Relaxed structures from a DFT study of these cases:
- a Ga vacancy with added H near the interface of Al2O3 on As-terminated In0.5Ga0.5As(001)
- a Ga vacancy near the interface of Al2O3 on As-terminated In0.5Ga0.5As(001)

They can include metastable forms and reference structures, such as a clean host or a free molecule. Learned potentials proposed many of the starting structures, and made any amorphous part.

A periodic cell (Al58As56Ga23H5In24O81, charge +2), relaxed in HSE06:
247
Lattice="11.849 0 0 0 11.7451 0 -0.5169 -0.4714 31.2563" pbc="T T T"
As 0.929 0.745 0.244
As 7.973 2.087 0.246
As 4.196 4.775 0.233
As 8.152 7.785 0.279
As 10.728 4.923 0.418
H 5.307 5.804 0.372
As 0.739 6.584 0.509
As 9.639 9.733 0.638
As 3.49 9.373 0.657
In 0.014 2.814 1.539
In 5.842 8.781 1.527
Ga 2.7 11.521 1.59
Ga 8.57 0.048 1.739
In 5.77 3 1.678
Ga 2.694 5.804 1.911
Ga 9.062 5.999 1.868
In 11.748 8.687 1.873
As 4.165 1.364 2.996
As 10.144 1.446 3.089
As 7.447 4.466 3.101
As 4.27 7.273 3.19
As 7.299 10.219 3.192
As 1.481 4.179 3.265
As 1.453 10.198 3.3
As 10.21 7.352 3.504
In 5.721 -0.017 4.604
In 11.653 -0.049 4.643
Ga 2.915 2.798 4.641
Ga 8.758 2.89 4.553
In -0.043 5.711 4.734
In 5.81 5.795 4.678
Ga 2.883 8.724 4.664
Ga 8.719 8.82 4.737
As 1.481 1.383 6.1
As 7.386 1.414 6.051
As 4.246 4.281 6.129
As 10.123 4.295 6.121
As 1.527 7.256 6.138
As 4.199 10.252 6.14
As 7.394 7.29 6.161
As 10.103 10.254 6.173
In -0.113 8.732 7.548
Ga 2.829 -0.033 7.596
Ga 8.736 -0.021 7.569
In -0.11 2.844 7.571
In 5.829 2.833 7.585
Ga 2.889 5.791 7.554
Ga 8.824 5.824 7.572
In 5.809 8.785 7.585
As 7.468 4.309 8.993
As 1.481 4.356 9.02
As 4.235 7.265 9.016
As 1.436 10.246 9.024
As 4.201 1.442 9.11
As 10.135 1.387 9.051
As 10.203 7.27 9.103
As 7.407 10.249 9.066
In 5.898 5.8 10.391
Ga 2.848 8.781 10.381
In -0.134 -0.057 10.537
In 5.824 -0.032 10.532
Ga 8.799 2.867 10.483
Ga 2.81 2.957 10.531
Ga 8.817 8.794 10.494
In -0.053 5.762 10.576
As 7.437 7.259 11.896
As 4.172 10.195 11.88
As 1.426 1.495 11.988
As 7.38 1.488 11.994
As 10.152 4.277 12.014
As 4.291 4.48 11.983
As 1.655 7.29 11.97
As 10.173 10.193 12.044
In 5.503 8.401 13.221
Ga 2.78 -0.098 13.27
Ga 8.707 5.744 13.347
Ga 8.655 -0.087 13.411
As 3.439 6.332 13.416
In 5.781 2.918 13.527
In -0.088 8.613 13.47
In -0.219 2.788 13.578
As 7.217 10.092 14.678
As 4.176 1.235 14.759
H 2.113 4.825 14.798
As 10.047 7.117 14.83
As 1.375 10.315 14.782
As 9.951 1.389 15.037
As 7.32 4.475 15.026
As 1.109 3.95 15.547
Ga 8.706 8.764 16.101
In 5.723 -0.228 16.295
In 11.454 -0.236 16.416
Ga 2.756 2.275 16.431
Ga 8.64 2.96 16.489
In 11.461 5.881 16.655
In 5.619 5.561 16.757
Ga 2.474 9.838 16.922
As 6.427 7.968 17.429
As 0.567 8.199 17.638
H 8.462 0.372 17.739
As 4.487 3.421 17.723
As 1.82 0.388 17.77
As 7.31 1.361 17.784
As 10.345 9.547 17.827
As 4.705 9.696 17.95
As 9.943 4.501 18.297
H 0.703 7.937 19.125
Al 2.984 3.925 19.45
O 9.573 -0.219 19.774
O 1.386 4.642 19.754
O 6.828 5.868 19.774
O -0.011 1.94 19.939
Al -0.181 3.728 19.9
Al 6.874 7.817 19.881
Al 8.583 5.683 20.005
Al 1.539 0.992 20.101
O 6.934 9.583 20.139
O 4.468 0.29 20.318
Al 7.432 1.716 20.256
O 2.736 2.39 20.432
O 8.722 7.457 20.393
Al 10.382 1.06 20.531
O 9.102 2.338 20.531
O 3.796 5.141 20.532
Al 8.313 10.647 20.51
Al 5.596 10.772 20.611
O 6.019 2.731 20.723
Al 4.428 1.889 20.81
O 7.084 0.12 20.945
Al 5.443 5.728 20.87
Al 2.11 5.819 21.048
O 5.425 7.494 21.063
O 1.097 -0.163 21.294
O 2.615 7.495 21.405
O 11.13 3.838 21.617
O 8.699 4.939 21.622
O 0.372 6.356 21.599
Al 9.796 8.217 21.673
O -0.346 8.85 21.845
O 9.103 9.85 21.874
Al 9.3 3.306 22.043
Al 4.121 8.291 22.022
O 4.726 10.001 22.024
O 10.492 0.765 22.297
O 6.199 5.101 22.384
Al 1.058 7.825 22.392
Al 0.603 10.365 22.386
O 4.306 2.659 22.487
Al 6.113 3.3 22.468
O 1.976 4.758 22.514
O 7.743 2.524 22.63
Al 0.167 4.973 22.655
Al 7.877 5.874 22.943
Al 2.703 3.264 22.963
O 9.238 7.138 22.989
O 1.896 9.368 23.032
Al 9.686 10.797 23.248
Al 11.384 1.855 23.371
O 1.217 2.447 23.38
Al 4.765 10.952 23.592
O 5.855 0.742 23.729
O 10.059 3 23.697
O 4.081 7.691 23.721
O 11.365 10.699 23.824
O 8.434 -0.001 24.014
Al 7.442 1.459 24.016
O 3.517 0.492 24.148
O 1.215 7.266 24.086
O 7.054 7.039 24.227
O 6.062 3.136 24.307
O 11.425 5.151 24.338
O 8.268 4.832 24.398
O 6.102 10.006 24.391
Al 4.621 1.897 24.497
O 9.011 9.416 24.517
Al 8.774 7.692 24.63
Al 2.551 8.542 24.57
O 3.229 3.288 24.7
Al 5.365 7.162 24.799
Al 9.923 4.295 24.926
O 3.736 9.939 24.855
O -0.069 1.36 25.032
Al 7.682 10.432 24.981
Al 6.642 4.592 25.13
Al 1.468 2.338 25.29
O 5.091 5.461 25.291
Al 0.787 6.085 25.341
Al -0.17 -0.331 25.411
Al 2.997 -0.334 25.695
O 7.871 1.648 25.804
Al 3.589 4.611 25.882
O 1.326 10.711 25.939
O 2.438 5.87 25.961
O 9.561 6.946 25.95
Al 5.295 9.819 26.01
O 2.446 1.265 26.315
O 4.931 1.937 26.295
O 0.949 3.641 26.291
O 5.308 8.062 26.327
O 2.198 8.404 26.322
O 10.283 0.007 26.489
O 9.829 3.434 26.459
Al 9.501 1.642 26.609
O 7.088 10.221 26.611
Al 6.544 2.299 26.791
O 6.793 4.062 26.772
O 0.269 6.692 26.922
O 4.394 11.078 26.889
Al 10.554 7.526 27.26
O 11.122 9.224 27.269
Al 1.112 9.522 27.352
O 3.498 3.825 27.493
Al 2.114 6.955 27.497
Al 3.479 2.005 27.577
Al 1.085 3.63 28.023
Al 10.607 10.794 28
Al 5.187 7.585 28.063
Al 9.673 3.679 28.312
O 3.814 6.493 28.25
Al 7.677 9.982 28.272
O 9.364 1.903 28.375
O 6.893 1.98 28.444
Al 6.742 4.819 28.372
O 8.403 8.43 28.361
O 0.445 11.097 28.384
O 6.571 6.555 28.455
O 1.844 2.101 28.644
O 11.33 4.07 28.709
O 1.66 5.262 28.732
O 1.763 8.422 28.667
O 9.033 11.082 28.731
Al 4.74 11.186 28.657
O 8.447 4.88 28.781
O 10.32 6.726 28.847
O 4.689 9.127 28.788
O 4.447 1.303 28.925
Al 3.598 4.871 29.007
O 6.535 11.135 29.028
Al 8.429 6.837 29.115
Al 7.99 0.769 29.221
O 5.418 4.057 29.232
O 2.961 11.011 29.185
Al 1.537 0.425 29.359
Al -0.123 5.697 29.388
Al 3.046 9.252 29.59
Al 5.668 2.321 29.712
H 9.535 9.456 30.463

A periodic cell (Al58As56Ga23H5In24O81), relaxed in HSE06:
247
Lattice="11.849 0 0 0 11.7451 0 -0.5169 -0.4714 31.2563" pbc="T T T"
As 0.972 0.741 0.249
As 7.97 2.071 0.229
As 4.194 4.724 0.211
As 8.173 7.759 0.287
As 10.748 4.885 0.419
H 5.301 5.756 0.357
As 0.755 6.551 0.516
As 3.523 9.355 0.648
As 9.661 9.707 0.65
In 0.035 2.786 1.573
In 5.858 8.747 1.566
Ga 2.724 11.491 1.609
In 5.786 2.967 1.703
Ga 8.59 0.022 1.761
Ga 2.712 5.747 1.924
Ga 9.081 5.963 1.877
In 11.761 8.65 1.907
As 4.187 1.326 3.029
As 10.169 1.409 3.115
As 7.471 4.435 3.122
As 4.293 7.214 3.202
As 7.331 10.184 3.224
As 1.499 4.14 3.308
As 1.478 10.166 3.317
As 10.225 7.304 3.527
Ga 8.786 2.854 4.594
In 5.745 -0.058 4.652
Ga 2.941 2.756 4.702
In 5.843 5.759 4.729
Ga 2.899 8.666 4.681
In 11.687 11.661 4.693
In -0.033 5.672 4.793
Ga 8.748 8.772 4.796
As 7.418 1.38 6.081
As 4.231 10.16 6.149
As 1.516 1.329 6.168
As 10.139 4.25 6.181
As 4.27 4.254 6.177
As 1.541 7.222 6.176
As 7.433 7.238 6.229
As 10.155 10.198 6.221
Ga 8.775 -0.065 7.606
In 5.877 2.812 7.637
Ga 2.899 5.769 7.625
Ga 2.869 11.589 7.64
In -0.062 2.831 7.65
Ga 8.857 5.767 7.691
In -0.083 8.674 7.657
In 5.82 8.714 7.662
As 4.265 1.319 9.062
As 10.172 1.348 9.076
As 1.557 4.311 9.105
As 7.445 4.31 9.106
As 4.256 7.204 9.107
As 1.505 10.132 9.143
As 7.456 10.182 9.08
As 10.284 7.189 9.239
In 5.915 -0.058 10.549
Ga 2.999 2.864 10.532
Ga 8.848 2.851 10.519
In -0.105 -0.116 10.572
In 5.74 5.635 10.61
Ga 2.948 8.695 10.591
Ga 8.79 8.696 10.568
In 0.131 5.726 10.793
As 1.452 1.474 11.94
As 4.285 10.225 11.95
As 7.476 1.444 12.023
As 7.326 7.235 11.968
As 10.151 10.163 12.042
As 10.178 4.273 12.07
As 4.058 4.367 12.118
As 1.837 7.293 12.392
Ga 2.806 -0.067 13.269
In 5.751 2.878 13.403
Ga 8.671 5.744 13.382
Ga 8.788 -0.043 13.492
In -0.112 8.692 13.535
In 5.702 8.656 13.491
In -0.163 2.75 13.587
As 3.624 7.185 14.46
As 4.155 1.291 14.775
H 2.147 4.868 14.785
As 10.012 7.138 14.847
As 7.378 10.239 14.844
As 1.348 10.431 14.78
As 7.26 4.427 14.965
As 10.084 1.362 15.163
As 1.16 3.971 15.504
Ga 2.768 8.923 16.047
Ga 8.741 8.744 16.241
In 5.596 -0.231 16.305
In 5.327 5.7 16.337
Ga 8.595 2.946 16.445
Ga 2.765 2.322 16.528
In 11.425 5.808 16.6
In -0.168 -0.203 16.652
As 6.413 7.93 17.372
As 0.712 8.024 17.425
H 8.378 0.342 17.706
As 4.501 3.555 17.708
As 4.523 9.576 17.718
As 7.247 1.354 17.754
As 2.105 0.378 17.858
As 10.569 9.445 17.878
As 9.898 4.486 18.277
H 1.106 7.812 18.874
Al 2.971 3.948 19.436
O 9.568 -0.237 19.716
O 1.365 4.651 19.752
O 6.814 5.901 19.788
Al 6.827 7.831 19.816
O -0.039 1.953 19.95
Al -0.212 3.742 19.862
Al 8.566 5.71 19.968
Al 1.531 1.033 20.09
O 6.881 9.618 20.086
Al 7.424 1.724 20.186
O 4.506 0.33 20.311
O 8.7 7.489 20.369
Al 10.361 1.046 20.492
O 9.088 2.324 20.519
Al 8.3 10.648 20.461
O 2.725 2.476 20.608
O 3.776 5.161 20.552
O 6.047 2.763 20.709
Al 5.618 10.822 20.651
Al 4.455 1.933 20.783
Al 5.425 5.752 20.857
O 7.111 0.141 20.952
Al 2.089 5.833 21.037
O 5.396 7.521 21.046
O 1.087 -0.114 21.314
O 2.591 7.513 21.403
O 11.106 3.857 21.588
O 8.688 4.951 21.591
O 0.353 6.374 21.597
Al 9.782 8.237 21.635
O -0.36 8.874 21.842
O 9.078 9.866 21.844
Al 9.295 3.318 22.008
Al 4.1 8.311 22.001
O 4.717 10.025 22.02
O 10.458 0.732 22.269
O 6.194 5.125 22.38
Al 1.038 7.84 22.384
Al 0.598 10.386 22.371
O 4.367 2.645 22.499
Al 6.138 3.322 22.453
O 1.956 4.758 22.497
O 7.755 2.547 22.64
Al 0.156 4.974 22.627
Al 2.684 3.208 22.777
Al 7.879 5.886 22.911
O 9.227 7.157 22.964
O 1.886 9.385 23.027
Al 9.684 10.837 23.198
Al 11.383 1.832 23.322
O 1.208 2.425 23.306
Al 4.762 10.965 23.589
O 5.858 0.74 23.74
O 10.069 2.987 23.662
O 4.071 7.71 23.705
O 11.355 10.713 23.813
O 8.433 0.01 24.009
Al 7.439 1.472 24.008
O 3.511 0.5 24.12
O 1.205 7.282 24.08
O 7.05 7.031 24.228
O 6.079 3.148 24.303
O 11.415 5.156 24.314
Al 4.608 1.927 24.439
O 8.283 4.844 24.373
O 6.097 10.002 24.377
O 9.004 9.422 24.492
O 3.194 3.287 24.617
Al 8.774 7.7 24.61
Al 2.543 8.554 24.554
Al 5.354 7.166 24.778
O 3.731 9.951 24.847
Al 9.928 4.276 24.887
O -0.055 1.375 24.994
Al 7.68 10.435 24.957
Al 6.647 4.622 25.099
Al 1.493 2.367 25.211
O 5.077 5.462 25.26
Al 0.789 6.075 25.317
Al -0.165 -0.308 25.389
Al 2.992 -0.314 25.671
O 7.867 1.655 25.798
Al 3.567 4.598 25.814
O 2.445 5.885 25.937
O 9.553 6.976 25.947
O 1.323 10.726 25.932
Al 5.291 9.824 25.995
O 0.959 3.662 26.237
O 2.437 1.286 26.278
O 4.916 1.967 26.258
O 5.3 8.065 26.309
O 2.2 8.42 26.311
O 9.833 3.437 26.433
O 10.297 0.027 26.479
Al 9.495 1.649 26.593
O 7.088 10.221 26.593
O 6.8 4.088 26.745
Al 6.53 2.325 26.759
O 0.275 6.696 26.896
O 4.395 11.097 26.868
Al 10.567 7.529 27.246
O 11.126 9.232 27.269
Al 1.116 9.537 27.343
Al 3.475 2.018 27.537
O 3.481 3.838 27.451
Al 2.117 6.966 27.472
Al 1.091 3.64 27.974
Al 5.186 7.592 28.045
Al 10.61 10.807 27.987
O 3.81 6.505 28.242
Al 9.674 3.689 28.286
Al 6.744 4.833 28.347
Al 7.675 9.993 28.256
O 9.356 1.916 28.358
O 6.881 1.999 28.417
O 6.572 6.566 28.442
O 8.396 8.443 28.377
O 0.446 11.108 28.381
O 1.838 2.109 28.611
Al 4.737 11.202 28.634
O 11.333 4.074 28.673
O 1.66 5.263 28.71
O 1.768 8.433 28.655
O 9.031 11.096 28.709
O 8.449 4.889 28.763
O 10.33 6.729 28.837
O 4.693 9.138 28.764
O 4.44 1.319 28.895
Al 3.592 4.873 28.976
O 6.531 11.151 29.003
Al 8.434 6.846 29.115
Al 7.979 0.785 29.197
O 5.411 4.071 29.197
O 2.966 11.017 29.172
Al 1.544 0.438 29.349
Al -0.12 5.687 29.39
Al 3.056 9.257 29.581
Al 5.658 2.335 29.694
H 9.563 9.433 30.476
